Simulation summary

| crystal | case | functional | remark | result |
|---|---|---|---|---|
| amorphous In-Zn oxide (In:Zn = 5:1) | O atom (neighbours In at 2.08 Å (which has 5 O), In at 2.21 Å (6 O), In at 2.28 Å (6 O), In at 2.61 Å (5 O); 3.07 Å from the defect) at an O vacancy holding one H (charge +1; as H on metal; the missing O was bonded to 3 In; nearest metals In at 2.1 Å, In at 2.3 Å, In at 2.5 Å, In at 3.1 Å and In at 3.2 Å) | LAK on r2SCAN geometries | such values missed their lab check; a learned potential made the glass | quadrupole coupling C_Q of ¹⁷O -1.71 MHz; field-gradient asymmetry η 0.59 |
| amorphous In-Ga-Zn-O (In:Ga:Zn = 3:1:1) | O atom (bonded to 3 In and 1 Ga; 3.68 Å from the defect) at interstitial H (charge -1; as H on metal; nearest metals In at 1.8 Å, Ga at 1.8 Å, In at 3.1 Å, Ga at 3.1 Å and In at 3.4 Å) | HSE06 on r2SCAN geometries | such values missed their lab check; a learned potential made the glass; usually not the lowest form at this charge; the sign means little, as η is near 1 | quadrupole coupling C_Q of ¹⁷O -2.59 MHz |
| reduced-density amorphous InGaZnO₄ (ρ = 5.53 g cm⁻³) | O atom (bonded to 1 In and 3 Zn; 3.34 Å from the defect) at an O vacancy (charge +2; the missing O was bonded to 2 In and 1 Zn; nearest metals In at 2.2 Å, In at 2.4 Å, Zn at 2.6 Å, Zn at 3.7 Å and Zn at 3.7 Å) | HSE06 on r2SCAN geometries | such values missed their lab check; a learned potential made the glass; the sign means little, as η is near 1 | quadrupole coupling C_Q of ¹⁷O -2.91 MHz |
| Ga₂O₃ in the amorphous phase | O atom (bonded to 3 Ga; 3.22 Å from the defect) at an O vacancy holding two H (charge +2; as one H on metal and a hydroxyl; the missing O was bonded to 3 Ga; nearest metals Ga at 1.8 Å, Ga at 1.9 Å, Ga at 2.2 Å, Ga at 2.8 Å and Ga at 2.9 Å) | LAK on r2SCAN geometries | such values missed their lab check; a learned potential made the glass | quadrupole coupling C_Q of ¹⁷O 4.85 MHz |
| amorphous In-Ga-Zn-O (In:Ga:Zn = 1:2:1) | O atom (bonded to 2 Ga and 1 Zn; to 3 Ga and 1 Zn without the defect; 3.04 Å from the defect) at interstitial H (charge +1; as a hydroxyl; nearest metals Ga at 2.3 Å, Zn at 2.4 Å, Ga at 2.5 Å, Zn at 2.7 Å and Ga at 2.9 Å) | LAK on r2SCAN geometries | such values missed their lab check; a learned potential made the glass | quadrupole coupling C_Q of ¹⁷O 2.65 MHz |
| non-crystalline In-Ga oxide of metal composition In:Ga = 2:1 | O atom (bonded to 3 In and 1 Ga; 3.00 Å from the defect) at interstitial H (charge -1; as H on metal; nearest metals In at 1.8 Å, In at 2.2 Å, In at 2.5 Å, In at 3.0 Å and In at 3.2 Å) | r²SCAN | such values missed their lab check; a learned potential made the glass; usually not the lowest form at this charge; includes a lasting rearrangement of the glass | quadrupole coupling C_Q of ¹⁷O 2.26 MHz; field-gradient asymmetry η 0.70 |
| non-crystalline In-Ga oxide of metal composition In:Ga = 1:2 | O atom (bonded to 2 In and 1 Ga at 1.93 to 2.15 Å), defect-free, melt-quenched sample 1 | r2SCAN with semicore states | such values missed their lab check; a learned potential made the glass | quadrupole coupling C_Q of ¹⁷O -2.98 MHz |
| non-crystalline Ga-Zn oxide of metal composition Ga:Zn = 5:1 | O atom (bonded to 2 Ga and 1 Zn at 1.83 to 1.99 Å) (the higher in coupling of 2 such), defect-free, melt-quenched sample 2 | HSE06 on r2SCAN geometries | such values missed their lab check; a learned potential made the glass | quadrupole coupling C_Q of ¹⁷O 5.57 MHz |
| amorphous In-Ga-Zn-O (In:Ga:Zn = 1:4:1) | O atom (bonded to 3 Ga at 1.83 to 1.97 Å), defect-free, melt-quenched sample 2 | r2SCAN with semicore states | such values missed their lab check; a learned potential made the glass | quadrupole coupling C_Q of ¹⁷O -4.75 MHz |
| amorphous In-Ga-Zn oxide (In:Ga:Zn = 3:1:2) | O atom (bonded to 4 In; 3.21 Å from the defect) at interstitial H (charge +1; as a hydroxyl; nearest metals Ga at 2.4 Å, In at 2.6 Å, In at 2.6 Å, Zn at 2.7 Å and In at 2.8 Å) | HSE06 on r2SCAN geometries | such values missed their lab check; a learned potential made the glass | quadrupole coupling C_Q of ¹⁷O 1.66 MHz |
| non-crystalline In-Zn oxide of metal composition In:Zn = 1:2 | O atom (bonded to 3 In; to 3 In and 1 Zn without the defect; 3.07 Å from the defect) at an O vacancy (charge +2; the missing O was bonded to 1 In and 3 Zn; nearest metals Zn at 2.0 Å, Zn at 2.2 Å, In at 2.4 Å, Zn at 2.7 Å and Zn at 3.3 Å) | LAK on r2SCAN geometries | such values missed their lab check; a learned potential made the glass; includes a lasting rearrangement of the glass | quadrupole coupling C_Q of ¹⁷O 1.99 MHz |
| amorphous In-Ga-Zn oxide (In:Ga:Zn = 2:1:1) | O atom (bonded to 2 In and 1 Ga at 1.84 to 2.16 Å), defect-free, quenched sample 2 | r2SCAN with semicore states | such values missed their lab check; a learned potential made the glass | quadrupole coupling C_Q of ¹⁷O 5.13 MHz |
| amorphous In-Ga-Zn-O (In:Ga:Zn = 1:3:2) | O atom (bonded to 1 In, 1 Ga and 2 Zn; 2.58 Å from the defect) at an O vacancy holding two H (charge 0; as two H on metals; the missing O was bonded to 1 Ga and 3 Zn; nearest metals Ga at 1.8 Å, Zn at 2.0 Å, Zn at 2.2 Å, Zn at 2.2 Å and Ga at 3.0 Å) | HSE06 on r2SCAN geometries | such values missed their lab check; a learned potential made the glass; the sign means little, as η is near 1 | quadrupole coupling C_Q of ¹⁷O 3.38 MHz |
| amorphous In-Ga-Zn-O (In:Ga:Zn = 1:1:2) | O atom (neighbours Zn at 1.96 Å (which has 4 O), In at 2.05 Å (4 O), In at 2.14 Å (5 O); 2.45 Å from the defect) at an O vacancy (charge +2; the missing O was bonded to 2 In and 1 Ga; nearest metals In at 2.2 Å, Ga at 2.5 Å, In at 2.5 Å, Zn at 3.4 Å and In at 3.9 Å) | HSE06 on r2SCAN geometries | such values missed their lab check; a learned potential made the glass; includes a lasting rearrangement of the glass | quadrupole coupling C_Q of ¹⁷O 5.50 MHz; field-gradient asymmetry η 0.51 |
| amorphous In-Ga-Zn-O (In:Ga:Zn = 2:3:1) | O atom (bonded to 3 In and 1 Ga at 1.85 to 2.31 Å), defect-free, melt-quenched sample 1 | r²SCAN | such values missed their lab check; a learned potential made the glass | quadrupole coupling C_Q of ¹⁷O 2.68 MHz; field-gradient asymmetry η 0.77 |
| amorphous In-Ga-Zn-O (In:Ga:Zn = 1:1:4) | O atom (bonded to 2 In and 2 Zn; to 2 In, 1 Ga and 1 Zn without the defect; 3.96 Å from the defect) at interstitial H (charge -1; as H on metal; nearest metals Zn at 1.6 Å, Zn at 1.7 Å, Zn at 2.9 Å, Ga at 3.2 Å and In at 3.5 Å) | LAK on r2SCAN geometries | such values missed their lab check; a learned potential made the glass; usually not the lowest form at this charge; includes a lasting rearrangement of the glass | quadrupole coupling C_Q of ¹⁷O 3.39 MHz |
| amorphous In-Ga-Zn-O (In:Ga:Zn = 4:1:1) | O atom (neighbours Ga at 1.96 Å (which has 5 O), In at 2.19 Å (6 O), In at 2.19 Å (5 O), In at 2.32 Å (7 O); 3.99 Å from the defect) at an O vacancy holding one H (charge -1; as H on metal; the missing O was bonded to 3 In and 1 Zn; nearest metals Ga at 1.7 Å, In at 1.7 Å, In at 2.5 Å, In at 2.9 Å and Zn at 3.2 Å) | r²SCAN | such values missed their lab check; a learned potential made the glass; metals trap two of the electrons, and in HSE06 such forms are almost never as stable as charge +1; the sign means little, as η is near 1 | quadrupole coupling C_Q of ¹⁷O -2.38 MHz; field-gradient asymmetry η 0.84 |
| amorphous In-Zn oxide (In:Zn = 1:5) | O atom (bonded to 1 In and 3 Zn at 1.97 to 2.20 Å), defect-free, quenched sample 2 | LAK on r2SCAN geometries | such values missed their lab check; a learned potential made the glass | quadrupole coupling C_Q of ¹⁷O 2.06 MHz |
| amorphous In-Ga oxide (In:Ga = 1:1) | O atom (neighbours Ga at 1.89 Å (which has 4 O), In at 2.14 Å (6 O), Ga at 2.18 Å (5 O), In at 2.37 Å (6 O); 2.63 Å from the defect) at interstitial H (charge -1; as H on metal; nearest metals Ga at 1.8 Å, In at 2.0 Å, In at 2.7 Å, In at 3.1 Å and In at 3.4 Å) | HSE06 on r2SCAN geometries | such values missed their lab check; a learned potential made the glass; usually not the lowest form at this charge; includes a lasting rearrangement of the glass | quadrupole coupling C_Q of ¹⁷O 1.82 MHz; field-gradient asymmetry η 0.73 |
| non-crystalline Ga-Zn oxide of metal composition Ga:Zn = 1:1 | O atom (of a hydroxyl; neighbours Ga at 1.83 Å (which has 4 O), Zn at 2.00 Å (4 O); H at 1.035 Å; 1.04 Å from the defect) at interstitial H (charge +1; as a hydroxyl; nearest metals Ga at 2.3 Å, Zn at 2.3 Å, Ga at 2.4 Å, Ga at 2.6 Å and Zn at 2.8 Å) | r²SCAN | such values missed their lab check; a learned potential made the glass | quadrupole coupling C_Q of ¹⁷O 4.23 MHz; field-gradient asymmetry η 0.65 |
| non-crystalline In-Zn oxide of metal composition In:Zn = 1:3 | O atom (bonded to 2 In and 2 Zn; 2.99 Å from the defect) at an O vacancy holding two H (charge +2; as one H on metal and a hydroxyl; the missing O was bonded to 2 In and 2 Zn; nearest metals Zn at 1.8 Å, Zn at 2.3 Å, In at 2.5 Å, In at 2.6 Å and Zn at 2.8 Å) | HSE06 on r2SCAN geometries | such values missed their lab check; a learned potential made the glass | quadrupole coupling C_Q of ¹⁷O -3.06 MHz |
| amorphous In-Ga-Zn-O (In:Ga:Zn = 4:2:3) | O atom (bonded to 2 In, 1 Ga and 1 Zn; to 1 In, 1 Ga and 1 Zn without the defect; 2.92 Å from the defect) at interstitial H (charge +1; as a hydroxyl; nearest metals Zn at 2.3 Å, In at 2.6 Å, In at 2.6 Å, Zn at 2.6 Å and In at 3.0 Å) | LAK on r2SCAN geometries | such values missed their lab check; a learned potential made the glass; the structure isn't a minimum in HSE06; includes a lasting rearrangement of the glass | quadrupole coupling C_Q of ¹⁷O 1.71 MHz |
| amorphous In-Ga-Zn oxide (In:Ga:Zn = 2:2:1) | O atom (bonded to 2 Ga and 1 Zn at 1.86 to 2.02 Å), defect-free, quenched sample 5 | r²SCAN | such values missed their lab check; a learned potential made the glass | quadrupole coupling C_Q of ¹⁷O 3.51 MHz; field-gradient asymmetry η 0.52 |
| amorphous In-Ga oxide (In:Ga = 3:1) | O atom (bonded to 2 In and 1 Ga at 1.85 to 2.20 Å), defect-free, quenched sample 3 | HSE06 on r2SCAN geometries | such values missed their lab check; a learned potential made the glass | quadrupole coupling C_Q of ¹⁷O 5.03 MHz |